* double perovskite La<sub>2</sub>NiPtO<sub>6</sub>, neutral O vacancy (site 3 of 3), supercell size: 40 atoms: DFT (r2SCAN) total spin magnetic moment of the cell 8 μ_B, maximum site-projected spin moment 1.620 μ_B